Calculations on Pb2SSe (C2/m) with DFT (LDA) yield an energy relative to the C2/m order of -2.125 meV/atom.
With DFT-PBE, we obtain for ZrCaNa2O4 (P-1) (remark: doubtful: it includes the strain energy of another functional's geometry) an energy relative to the C2/m order of -12.38 meV/atom.
With WC, we obtain for InScN2 (P4/mmm) an energy relative to the C2/m order of 28.86 meV/atom.
Calculations on SnGeSe4 (P-1) with DFT (LDA) (remark: doubtful: it includes the strain energy of another functional's geometry) yield an energy relative to the C2/m order of -0.214 meV/atom.
Calculations on CrTi2N3 (Immm) with MACE-MPA-0 (machine-learned potential) yield an energy relative to the C2/m order of -14.79 meV/atom.
Calculations on NbHfN2 (C2/m) with PET-MAD-S 1.6 (machine-learned potential) yield an energy relative to the C2/m order of 40.91 meV/atom.
Calculations on ScGa2Al2N5 (P1) with DFT-PBEsol (remark: doubtful: it includes the strain energy of another functional's geometry) yield an energy relative to the C2/m order of 10.22 meV/atom.
Calculations on ZnMgO2 (P4/mmm) with SevenNet-l3i5+D3(BJ) (machine-learned potential) yield an energy relative to the C2/m order of 3.298 meV/atom.